Relaxed structures from a DFT study of these cases:
- bulk polar (Pca21) ZrO2; stress-free
- bulk hcp Ru; stress-free
- a shorted capacitor of polar (Pca21) ZrO2 (111) between Ru(0001) electrodes; 6 cation planes thick, hcp Ru strained to fit the film, abrupt single-domain model

They can include metastable forms, forms that only their symmetry keeps from distorting, and reference structures, such as a clean host or a free molecule. Many lattices were held, and may come from another functional. Learned potentials proposed many of the starting structures, and made any amorphous part.

A periodic stack of film and electrode (2 F, 46 O, 42 Ru and 24 Zr atoms), relaxed in r2SCAN+rVV10 with its third lattice vector free:
114
Lattice="-3.5037 6.2559 0 -7.3049 0 0 1.3651 -0.8679 30.8262" pbc="T T T"
Zr -8.987 3.234 0.135
O -3.551 2 0.475
O -9.068 5.426 0.934
O -6.941 2.928 0.952
O -0.651 0.42 1.712
O -4.602 3.799 1.905
O -3.345 0.003 2.074
O -1.854 3.222 2.255
O -5.507 1.176 2.802
Zr -3.57 2.063 2.76
Zr -7.316 2.111 2.891
Zr -8.709 5.302 2.992
Zr -5.184 5.366 3.083
O -6.982 4.127 3.501
O -1.752 1.23 3.828
O -3.217 5.12 3.889
O -4.123 2.571 4.644
O -8.105 5.878 4.96
O -6.87 2.135 5.081
O -5.363 5.357 5.225
O -1.711 3.315 5.713
Zr -7.045 4.166 5.753
Zr -1.411 1.175 5.931
Zr -3.514 4.247 5.857
Zr -5.186 1.252 6.034
O -6.988 0.003 6.46
O -5.235 3.357 6.783
O -3.22 1.012 6.85
O -7.619 4.674 7.64
O -0.801 1.767 7.907
O -3.057 4.263 8.036
O -5.369 1.226 8.177
O -5.218 5.454 8.634
Zr -7.059 0.045 8.722
Zr -3.525 0.113 8.81
Zr -4.922 3.316 8.886
Zr -8.681 3.382 9.004
O -3.19 2.127 9.422
O -6.711 3.139 9.839
O -8.751 5.493 9.771
O -0.356 0.591 10.593
O -4.271 3.941 10.792
O -3.057 0.105 10.975
O -8.848 3.365 11.155
O -5.224 1.308 11.639
Zr -3.241 2.163 11.615
Zr -7.034 2.244 11.805
Zr -8.378 5.434 11.869
Zr -4.862 5.491 11.973
O -6.629 4.256 12.44
O -1.497 1.374 12.749
O -2.903 5.316 12.749
O -3.984 2.889 13.344
O -4.116 -0.111 13.8
O -6.666 2.241 14.026
F -8.65 3.696 14.128
O -4.997 5.551 14.195
Zr -3.305 4.273 14.713
Zr -6.714 4.41 14.746
Zr -1.067 1.298 14.871
Zr -4.84 1.448 14.852
F -6.477 0.034 15.032
O -2.881 2.057 15.374
O -5.021 3.49 15.527
Ru -7.102 5.389 17.437
Ru -0.892 0.045 17.521
Ru -5.58 0.906 17.54
Ru -2.91 1.809 17.469
Ru -7.632 2.698 17.466
Ru -5.014 3.609 17.542
Ru -2.313 4.506 17.51
Ru -2.464 0.293 19.528
Ru -4.524 2.079 19.538
Ru -1.874 2.998 19.534
Ru -6.581 3.903 19.543
Ru -7.153 1.207 19.563
Ru -3.909 4.782 19.557
Ru -8.604 5.66 19.595
Ru -0.91 0.012 21.641
Ru -5.586 0.918 21.649
Ru -2.946 1.809 21.623
Ru -7.63 2.711 21.637
Ru -4.997 3.595 21.635
Ru -2.37 4.478 21.647
Ru -7.035 5.379 21.643
Ru -5.102 -0.594 23.775
Ru -2.452 0.309 23.76
Ru -7.158 1.207 23.77
Ru -4.508 2.1 23.753
Ru -1.877 3.004 23.781
Ru -6.559 3.875 23.78
Ru -3.916 4.784 23.787
Ru -5.588 0.92 25.842
Ru -2.947 1.812 25.844
Ru -7.019 5.39 25.845
Ru -0.911 0.01 25.907
Ru -7.646 2.681 25.896
Ru -4.967 3.586 25.871
Ru -2.37 4.492 25.93
Ru -4.477 2.099 27.835
Ru -6.527 3.855 27.839
Ru -4.983 -0.486 27.881
Ru -2.459 0.287 27.869
Ru -7.126 1.141 27.905
Ru -1.927 2.986 27.953
Ru -4 4.741 27.991
O -6.503 3.624 29.805
O 0.29 0.756 29.938
O -4.283 0.187 29.963
O -1.951 3.332 30.054
O -4.139 4.491 30.351
Zr -3.85 2.32 30.705
Zr -2.176 5.343 30.684
Zr -6.009 5.365 30.771

A periodic stack of film and electrode (2 F, 46 O, 42 Ru and 24 Zr atoms), relaxed in r2SCAN+rVV10 with its third lattice vector free:
114
Lattice="-3.5037 6.2559 0 -7.3049 0 0 -0.2441 3.4261 30.9033" pbc="T T T"
Zr -5.195 3.263 0.021
Zr -9.027 3.174 0.24
O -3.504 1.975 0.554
O -8.979 5.36 0.805
O -7.007 3.085 1.023
O -0.605 0.434 1.683
O -4.578 3.793 1.944
O -6.829 6.257 2.107
O -1.881 3.234 2.317
O -5.494 1.177 2.77
Zr -3.548 2.021 2.828
Zr -7.292 2.116 2.905
Zr -8.682 5.312 2.966
Zr -5.156 5.396 3.107
O -6.963 4.135 3.521
O -1.726 1.228 3.839
O -3.191 5.146 3.891
O -4.116 2.575 4.668
O -8.084 5.9 4.932
O -6.848 2.136 5.085
O -5.339 5.366 5.238
O -1.696 3.319 5.713
Zr -7.032 4.176 5.759
Zr -3.499 4.257 5.873
Zr -1.388 1.185 5.961
Zr -5.17 1.252 6.062
O -3.159 6.263 6.47
O -5.225 3.361 6.795
O -3.203 1.018 6.856
O -7.617 4.698 7.633
O -0.775 1.777 7.908
O -3.043 4.264 8.035
O -5.347 1.234 8.197
O -5.198 5.461 8.63
Zr -3.235 6.301 8.735
Zr -7.009 6.374 8.836
Zr -4.896 3.324 8.906
Zr -8.669 3.392 9.016
O -3.162 2.133 9.428
O -6.699 3.157 9.829
O -8.739 5.49 9.771
O -3.84 6.841 10.591
O -4.244 3.96 10.809
O -6.546 6.356 10.99
O -1.532 3.376 11.164
O -5.198 1.318 11.601
Zr -3.235 2.174 11.648
Zr -7.018 2.235 11.782
Zr -8.377 5.43 11.884
Zr -4.856 5.498 12.013
O -6.616 4.248 12.425
O -4.982 7.62 12.724
O -2.886 5.388 12.814
O -3.935 2.876 13.385
O -7.658 6.093 13.792
O -6.608 2.203 13.93
O -5.017 5.549 14.211
O -1.345 3.572 14.419
Zr -6.748 4.307 14.665
Zr -3.221 4.308 14.75
Zr -4.551 7.583 14.815
Zr -8.397 7.639 14.85
O -2.753 6.384 15.429
O -2.946 1.739 15.484
O -5.023 3.424 15.554
Ru -7.296 4.975 17.541
Ru -9.411 6.688 17.471
Ru -6.59 7.677 17.516
Ru -0.544 2.36 17.564
Ru -5.218 3.262 17.568
Ru -2.526 4.101 17.618
Ru -4.627 5.883 17.586
Ru -8.242 7.945 19.537
Ru -2.088 2.585 19.612
Ru -6.785 3.511 19.612
Ru -4.13 4.38 19.61
Ru -8.808 5.29 19.611
Ru -6.194 6.166 19.58
Ru -3.552 7.078 19.584
Ru -5.211 3.185 21.685
Ru -2.577 4.092 21.696
Ru -7.258 4.993 21.699
Ru -4.631 5.884 21.68
Ru -9.301 6.789 21.683
Ru -6.691 7.665 21.679
Ru -4.038 8.559 21.69
Ru -6.779 3.488 23.817
Ru -4.126 4.39 23.806
Ru -8.833 5.279 23.829
Ru -6.183 6.17 23.804
Ru -3.551 7.069 23.824
Ru -8.237 7.94 23.824
Ru -5.596 8.861 23.831
Ru -5.202 3.226 25.873
Ru -2.587 4.091 25.948
Ru -7.258 4.989 25.901
Ru -4.625 5.883 25.91
Ru -9.332 6.756 25.942
Ru -6.646 7.654 25.904
Ru -4.049 8.556 25.947
Ru -8.223 7.966 27.846
Ru -6.721 3.518 27.904
Ru -6.139 6.149 27.918
Ru -4.194 4.357 27.967
Ru -1.492 5.225 27.973
Ru -3.6 7.087 28.02
Ru -5.658 8.827 28.003
F -7.983 7.735 29.905
O -1.37 5.028 30.05
O -3.574 7.546 30.16
O -5.787 8.748 30.507
F -5.992 4.692 30.711
Zr -3.84 9.577 30.655
Zr -4.066 3.466 30.795
